Within r2SCAN, Y2BiO2 (I4/mmm) (temperature: 600 K) is found to have a median group velocity vg of the heat carriers in the direction of maximum thermal conductivity of 2.2 km s⁻¹ and a median phonon scattering time for heat-carrying modes in the direction of best heat conduction of 0.69 ps.
Mg2Co3O8 (P63mc) was studied in r²SCAN+U and HSE06, where its wavenumber of the highest-lying longitudinal polar phonon equals 766 cm^-1.
Within r²SCAN with spin–orbit coupling, electrons in cubic perovskite RbPbCl3 (Pm-3m) is found to have a thermoelectric power (TEP) at 600 K with doping of 1e+18 per cubic centimetre of -378 μV/K, a thermoelectric power (TEP) at 600 K with doping of 1e+19 per cubic centimetre of -193 μV/K and a thermoelectric power (TEP) at 600 K with doping of 1e+20 per cubic centimetre of -71 μV/K.
Within HSE06 with spin–orbit coupling, ZrS2 (R-3m) is found to have an intrinsic Seebeck coefficient at 900 K of -247 μV/K.
Within r2SCAN, layered double perovskite La2CuSnO6 (temperature: 300 K) is found to have a phonon frequency below which 50% of the heat is carried of 47 cm^-1 and a phonon frequency below which 90% of the heat is carried of 216 cm^-1.
Conduction-band electrons in Rb3ZnH5 (I4/mcm) was studied in r²SCAN with spin–orbit coupling, where its thermoelectric power (TEP) at 300 K with doping of 1e+18 per cubic centimetre equals -563 μV/K, its thermoelectric power (TEP) at 300 K with doping of 1e+19 per cubic centimetre equals -366 μV/K, its thermoelectric power (TEP) at 300 K with doping of 1e+20 per cubic centimetre equals -178 μV/K and its thermoelectric power (TEP) at 300 K with doping of 1e+21 per cubic centimetre equals -52 μV/K.
Tl2ZrS3 (P21/m) was studied in r²SCAN with spin–orbit coupling (remark: The undoped crystal's own electrons and holes change the coefficient by 10 μV/K or more up to 10¹⁸ per cm³ at 900 K, and the second set's often at heavier doping and lower temperature too. Those values hang on the gap, and on giving electrons and holes the same relaxation time. r2SCAN usually makes a gap too narrow. HSE06 gives these bands a gap of 1.31 eV), where its intrinsic Seebeck coefficient along the direction of highest electrical conductivity at 600 K equals 845 μV/K, its intrinsic Seebeck coefficient along the direction of highest electrical conductivity at 900 K equals 590 μV/K, its S (undoped, second-best conducting axis, 600 K) equals -438 μV/K, its S (undoped, second-best conducting axis, 900 K) equals -314 μV/K, its thermopower S at 600 K (undoped, direction of third-highest electrical conductivity) equals 481 μV/K and its thermopower S at 900 K (undoped, direction of third-highest electrical conductivity) equals 347 μV/K.
ZrTiSnO6 (P42nm) was studied in r2SCAN, where its αe equals 2.82, its polaron binding energy E_pol (electron) equals 240 meV, its polaronic electron mass equals 2.7 m₀, its hole Fröhlich coupling constant equals 3.03, its E_bind of the hole polaron equals 259 meV and its polaron-renormalised hole mass equals 3.5 m₀.
Within r2SCAN, Sr2MgS3 (Pnma) is found to have a wavenumber of the highest-lying longitudinal polar phonon of 405 cm^-1.
C2H9Ag2N2S3Sb (Pc) was studied in r²SCAN and r²SCAN+rVV10 (remark: signs depend on the cell's orientation), where its purely electronic Pockels coefficient r11 equals -0.42 pm/V, its purely electronic Pockels coefficient r31 equals 0.85 pm/V, its purely electronic Pockels coefficient r53 equals 0.84 pm/V, its purely electronic Pockels coefficient r62 equals -0.07 pm/V, its purely electronic Pockels coefficient r13 equals -0.78 pm/V and its purely electronic Pockels coefficient r51 equals -0.73 pm/V.
Within r2SCAN, Zn3(AsO4)2 (P21/c) is found to have a phonon free energy Fph(50 K) of 70 meV per atom, a phonon free energy Fph(100 K) of 67 meV per atom, a phonon free energy Fph(200 K) of 57 meV per atom, a phonon free energy Fph(298 K) of 38 meV per atom, a phonon free energy Fph(600 K) of -53 meV per atom and a phonon free energy Fph(1000 K) of -228 meV per atom.
Within r2SCAN, AlGeO3 (P-31m) is found to have a frequency of the most intense IR-active phonon of 558 cm^-1, an integrated intensity of the strongest infrared absorption band of 1325 km/mol, a sum of infrared (IR) band intensities of 3861 km/mol and a wavenumber of the highest-lying longitudinal polar phonon of 855 cm^-1.